DFT results

added nitrogen atom in amorphous Ta4N5, mean over cells, at the most stable site by r2SCAN (remark: a most stable site has a host atom moved to another place, and a lower one may have been missed; a learned potential made the glass) => distance from N to the nearest host atom 2.02 Å, coordination number of N 4.7